First-principles data

rev-vdW-DF2 run on substitutional W at the Al site 2.2 Å below the Al/Rh-terminated RhAl(110) surface (remark: this method missed its lab check on pure metals) finished: energy to replace one aluminum atom with tungsten using the elemental solids as reservoirs = 2.67 eV, energy of the impurity at this site relative to the same kind of site 4.3 Å deep (negative means more stable here) = -0.66 eV
r2SCAN run on cubic Pt (Fm-3m), C in an interstitial site at the coherent twin boundary with (111) twin plane (remark: not checked against measurements) finished: E_seg at the most favorable fault site, negative for attraction to the fault = -0.177 eV
HSE06 on r²SCAN geometries run on amorphous InGaZnO4 (cooled at 3 K/ps), Ga atom (bonded to 5 O; 3.08 Å from the defect) at an O vacancy (charge 0; the missing O was bonded to 3 In and 1 Zn; nearest metals In at 1.4 Å, In at 2.0 Å, In at 2.7 Å, Zn at 2.7 Å and Ga at 3.1 Å) (remark: such values missed their lab check; a learned potential made the glass; it may ionize in a larger cell) finished: ⁷¹Ga quadrupolar coupling constant C_Q = 21.7 MHz
HSE06 run on cubic BAs (F-43m), C on As's site finished: nearest-neighbour C–B distance, charge state -1 = 1.72 Å, C off-site displacement, q = -1 = 0.02 Å
HSE06 on r²SCAN geometries run on amorphous Ga2O3, Ga atom (neighbours O at 1.83, 1.89, 1.93, 2.02 and 2.07 Å; nearest metal Ga at 2.90 Å; 5.22 Å from the defect) at an O vacancy (charge +1; the missing O was bonded to 3 Ga; nearest metals Ga at 1.9 Å, Ga at 2.3 Å, Ga at 2.5 Å, Ga at 2.7 Å and Ga at 2.9 Å) (remark: a learned potential made the glass; the structure isn't a minimum in HSE06; this form is never the stable one in HSE06) finished: site-projected s spin magnetisation (PAW sphere) = 0.002 electrons, p contribution to the atom's net spin in its projector augmented-wave (PAW) sphere = 0.001 electrons, d-orbital spin population in the atom's PAW sphere = 0.001 electrons
HSE06//r²SCAN+rVV10 run on amorphous Ta2O5 with OH (rearranged, 1.6 HF adsorbed per nm²), 1.27 nm² surface cell (remark: one patch of a glass that a learned potential made) finished: shift of the vacuum level from the unmodified surface, relative to the potential deep in the slab = 0.56 eV
rev-vdW-DF2//PBE0-D3(BJ) run on gas-phase reaction cyclo[CH(CH3)CH2CH2CH2CH2] → cyclo[CH2CH2CH2CH2CH] + CH3 finished: heat of reaction, ΔH, at 298 K = 349.5 kJ/mol
transition-state theory on r²SCAN+rVV10 (no better than guessing on published processes) run on clean Ru(0001) vs. amorphous HfO2 with 6.7 OH/nm², initial uptake of tricarbonyl(trimethylenemethane)ruthenium after the inhibitor trimethoxy(propyl)silane (100 Pa; a layer with a one-molecule gap in each cell wherever it stays), under 10 Pa of precursor (remark: this method missed its lab check on sticking probabilities; first steps on ideal surfaces, not a film's selectivity; one patch of a glass that a learned potential made; this approach missed its lab check on selectivity; uptake on Ru(0001) may be too high) finished: log10(R_Ru(0001)/R_HfO2) for uptake at 150 °C = 14.9
LDA run on nonpolar orthorhombic Pbcn polymorph of HfO2 at cation fractions of 6.25% In and 6.25% Ta, zero stress, one Hf28In2Ta2O64 special quasirandom structure (SQS) (remark: not checked against measurements) finished: ΔE vs. Pca2_1 = 104.0 meV per formula unit
harmonic transition-state theory on RPBE//rev-vdW-DF2 run on elementary step AlBrCl* → AlBr* + Cl* at the Al/Sc-terminated (111) surface of Al3Sc finished: log10(k_f/s⁻¹) at 200 °C = 10.9, log10(k_f/s⁻¹) at 300 °C = 11.2, log10(k_f/s⁻¹) at 400 °C = 11.4, log10 of the reverse rate constant in s⁻¹ at 300 °C, per site at unit coverages = 10.5
transition-state theory on rev-vdW-DF2//r²SCAN+rVV10 run on amorphous WO3 with an OH density of 4.1 nm⁻², as a model of native W oxide, reaction [C4H9S]* + MoO2Cl2 → Cl* + [C4H9S]MoO2Cl at a full inhibitor layer of butanethiol (bound by BuSH + OH* → C4H9S* + H2O; 4.1 per nm²), less one molecule per cell,, supercell area 1.46 nm², p_gas = 10 Pa (remark: not checked against measurements; from a constrained structure, not a true saddle; in the adsorbed product the ligand only bridges to the surface; one patch of a glass that a learned potential made; other bonds change too; with estimated vibrations) finished: decadic logarithm of the reverse reaction rate constant, k in s⁻¹, at 400 °C = 10.4
r2SCAN run on amorphous In2O3, O atom (bonded to 3 In; 3.83 Å from the defect) (the higher in coupling of 2 such) at an O vacancy (charge +2; the missing O was bonded to 3 In; nearest metals In at 2.4 Å, In at 2.6 Å, In at 2.8 Å, In at 3.8 Å and In at 3.9 Å) (remark: such values missed their lab check; a learned potential made the glass) finished: C_Q (e²qQ/h) of ¹⁷O = 5.45 MHz, EFG asymmetry parameter η = 0.32
harmonic transition-state theory on RPBE//rev-vdW-DF2 run on reaction Si2H6* + Cl* → SiH3SiH2* + HCl* on Mo/Si-terminated tetragonal MoSi2(110) (remark: an adsorbate has partly split) finished: log10 of the forward rate constant in site⁻¹ s⁻¹ at 200 °C and unit coverages = 1.1, log10 of the forward rate constant in site⁻¹ s⁻¹ at 300 °C and unit coverages = 3.2, log10 of the forward rate constant in site⁻¹ s⁻¹ at 400 °C and unit coverages = 4.6, log10 of the reverse rate constant in s⁻¹ at 300 °C, per site at unit coverages = 10.6
r²SCAN ΔSCF on r²SCAN+rVV10 geometries run on Ir(111), with a quarter layer of O in fcc hollows (2×2), In atom (bonded to 3 C, and to 3 Ir of the surface) of intact adsorbed InMe3, coverage 0.98 per nm² (remark: its lab check passed, but had no case like this; its calibration, in a metal, may not carry over; at best metastable, as a reacted form is lower) finished: In 3d5/2 BE (vs. E_F, one-point calibration to experiment) = 442.53 eV
r²SCAN+rVV10 run on tetragonal HfO2 in P42/nmc with non-compensating O vacancies at 3.12% of the O sites, sharing the in-plane lattice of the polar phase's (111) film at +2% biaxial strain, in the orientation where its own energy is lowest, Hf32O62 computational cell (remark: the tetragonal cell is distorted, and is tetragonal only on average) finished: V/N_cation = 33.35 Å³, mean in-plane stress (tensile positive) = 2.0 GPa
transition-state theory on HSE06-D3(BJ)//r²SCAN+rVV10 run on clean Si(001) 2×1 surface, four-dimer cell, reaction SiHCl3(g) → SiHCl2* + Cl* (dissociative adsorption; the two halves go to the two atoms of one dimer) at whichever two nearby dimer atoms give the lowest path (bare Si and bare Si), 1.18 nm² surface cell (remark: r2SCAN+rVV10 missed its lab check on barriers) finished: log₁₀ of the rate of crossing the barrier from the gas, per free site, in s⁻¹, at p = 1 Torr and T = 400 °C = 3.7, log₁₀ of the rate of crossing the barrier from the gas, per free site, in s⁻¹, at p = 1 Torr and T = 600 °C = 3.2, log₁₀ of the rate of crossing the barrier from the gas, per free site, in s⁻¹, at p = 1 Torr and T = 800 °C = 2.9, log₁₀ of the rate of crossing the barrier from the gas, per free site, in s⁻¹, at p = 1 Torr and T = 1000 °C = 2.7, log₁₀ of the first-order rate constant for reaction from the adsorbed state, in s⁻¹, at 400 °C = 11.1, log₁₀ of the first-order rate constant for reaction from the adsorbed state, in s⁻¹, at 600 °C = 11.2
ωB97M-V//ωB97X-D3(BJ) run on the gas-phase dissociation W(O)H⁻ → WH + O⁻ (remark: not checked against measurements) finished: energy change on dissociation at 0 K = 7.12 eV
r²SCAN with spin–orbit coupling run on Cu3Au-type TaIr3 (remark: not checked against measurements) finished: ballistic-limit conductance per cross-sectional area, current crossing the (001) plane = 0.534 ×10¹⁵ S/m², ballistic-limit conductance per cross-sectional area, current crossing the (110) plane = 0.506 ×10¹⁵ S/m², ballistic-limit conductance per cross-sectional area, current crossing the (111) plane = 0.516 ×10¹⁵ S/m², ballistic conductance per area, mean over all planes = 0.519 ×10¹⁵ S/m²
r²SCAN molecular dynamics run on bare Cu(111) slab, one impact of a neutral 50 eV Ar atom, incident along the normal, on a line that passes 0.71 Å from Cu at the top and 1.90 Å from Cu at the top, slab at 0 K (remark: one trajectory, not a mean) finished: final KE of the retained atoms (t = 185 fs) = 12.74 eV, rise in the system's potential energy when the run ends at 185 fs = 19.43 eV, E_diss (damping into the surrounding solid, end of the 185 fs run) = 12.90 eV
LAK on r²SCAN geometries run on B-doped Si3Ge (P-4m2, 1.5×10²¹ cm⁻³, 12.5% of Ge sites substituted), long-range-ordered alloy, regularly spaced neutral dopants, constrained to the pristine r2SCAN cell, no SO coupling (remark: not checked against measurements) finished: penetration of the Fermi level into the valence band of the impurity-free host with as many holes in a uniform negative background = 0.420 eV
r²SCAN+rVV10//rev-vdW-DF2 run on TaNBr3(a) → TaBr3(a) + N(a) step on an ε-TaN(10-11) slab terminated by N (remark: this method puts whole depositions too far uphill) finished: reaction energy with each species adsorbed separately = 0.95 eV
r²SCAN on r²SCAN+rVV10 geometries run on hydroxylated α-Al2O3(0001) surface with 15.3 bridging OH groups per nm², intact adsorbed EtOH, adsorbed at an areal density of 0.73/nm² finished: vacuum level (VL) shift due to the adsorbate, referenced to the adsorbate-free surface = 0.02 eV
r²SCAN on HSE06 geometries run on monoclinic HfO2 (P21/c), Fe on Hf's site, charge 0, spin 2, about C1 symmetry, nucleus: Hf with 7 O at 2.04 to 2.23 Å, 3.13 Å from the atom with the most spin (remark: the ground state is unsure) finished: integrated spin magnetization in the atom's Voronoi volume = 0.002 electrons
transition-state theory on ωB97M-V//r²SCAN+rVV10 run on methylated amorphous SiO2 (a model of SiOCH), with 2.8 Si-CH3 and 1.4 OH per nm², reaction O-H* + Ru(tmm)(CO)3 → O-Ru(CO)3(tmm·H)* (Ru(tmm)(CO)3 = tricarbonyl(trimethylenemethane)ruthenium) at a full inhibitor layer of benzoic acid (bound by PhCOOH + OH* → C7H5O2* + H2O; 0.7 per nm²), 1.45 nm² cell, gas at 10 Pa (remark: not checked against measurements; one patch of a glass that a learned potential made; the slab may have a lower form; with estimated vibrations) finished: log10 k_fwd (k_fwd in s⁻¹, adsorbed reactant) at 250 °C = -6.6
r2SCAN run on Ge (Fd-3m) with N on 1.56% of the Ge sites (6.8×10²⁰ cm⁻³), periodic array of neutral dopants, at the undoped r2SCAN lattice, no spin-orbit coupling, conduction band edge taken at L (remark: not checked against measurements) finished: calculated mean height above the valence band edge of the impurity band in the forbidden gap = 0.24 eV, calculated bottom of the impurity band in the band gap, measured from the valence band maximum = -0.21 eV, calculated energy above the VBM of the top of the impurity band in the bandgap = 0.41 eV, fractional occupancy f of the in-gap impurity band = 50 %, N-projected weight of the in-gap impurity band = 10 %, proportion of the impurity-induced gap states on the nitrogen atom's nearest neighbours = 27 %
TASK on r²SCAN geometries run on Si (Fd-3m) doped with 1.56 at.% substitutional Pb (7.7×10²⁰ cm⁻³), neutral dopants on a regular lattice, r2SCAN cell of the dopant-free crystal, SOC off (remark: not checked against measurements) finished: Ω_cell × rms electron–dopant matrix element M_kk′ for k and k′ 0.58 Å⁻¹ apart at 0.04 eV from the band edge = 37 eV Å³
r2SCAN run on rhombohedral LiNbO3 (R3c), structure type LiNbO3, uniaxial strain ⊥ (10-10), laterally clamped finished: bond distance r_Li–O (bond with the largest elongation, ε_tensile = 0%) = 2.049 Å, bond distance r_Li–O (bond with the largest elongation, ε_tensile = 1.2%) = 2.078 Å, bond distance r_Li–O (bond with the largest elongation, ε_tensile = 3%) = 2.132 Å, bond distance r_Li–O (bond with the largest elongation, ε_tensile = 6%) = 2.237 Å, bond distance r_Li–O (bond with the largest elongation, ε_tensile = 7.5%) = 2.339 Å, bond distance r_Li–O (bond with the largest elongation, ε_tensile = 8.2%) = 2.448 Å
HSE06 run on H interstitial close to the Si(001)/Al2O3 interface, 7.9 Å into the Si from interface 2, the lower (001) face of Si against Al2O3, bonded to 2 Si at charge +1, bonded to 1 Si at charge -1 (remark: one site in one model; a metastable level; this method missed its lab check; includes rebonding) finished: ε_vert(-1→0) − E_V(Si) = 0.33 eV, E_relax after vertical transition (-1 → 0) = 0.39 eV, mass-weighted structural difference between the equilibrium geometries in charge states 0 and -1 = 7.3 amu^½ Å
RPBE run on SiO2/Si(001) interface (model 2), Si dangling bond (backed by three Si, a centre of the Pb family) near the interface, 1.1 Å into the Si from interface 1, total charge 0, reaction: Si• + H2 → Si-H + H (remark: one path at one site in one model; the released atom ends up bonded, not free; the same calculation in HSE06 missed its lab check) finished: activation energy of the forward reaction = 0.72 eV
ωB97M-V//ωB97X-D3(BJ) run on gas-phase dissociation W(OMe)2⁻ → W(OMe) + OCH3⁻ (remark: not checked against measurements; a ground state's spin is unsure; the ion is at best metastable) finished: energy change on dissociation at 0 K = 3.69 eV
PBE0-D3(BJ)/SMD//B3LYP-D4 run on the aqueous cleavage of the Si-N bond of Si(NHSiH3)2F-NHSiH3 (a cluster model of silicon nitride) by two HF, 3 further explicit waters, etchant at 1 mol/L, its parts already together, associative path (remark: this method missed its lab check) finished: ΔG of the reactant complex vs. separated reactants (25 °C) = 35.4 kJ/mol, G(TS1) − G(separated reactants) for Si–F formation at 25 °C = 52.1 kJ/mol, relative Gibbs energy of intermediate 1 (adduct, 25 °C, separated reactants = 0) = -1.5 kJ/mol, ΔG of the second intermediate vs. separated reactants (adduct, 25 °C) = 3.9 kJ/mol, Gibbs free energy change ΔG on going from the separated reactants to the second TS (Si–N scission) at 25 °C = 22.9 kJ/mol, free energy of the product complex with respect to the isolated reactants at 25 °C = -50.0 kJ/mol
rev-vdW-DF2 run on HCO adspecies on the Si termination of NbSi2(10-12) (remark: this method missed its lab check) finished: ΔE_form with CH4, H2O and H2 gases as the energy reference = 1.11 eV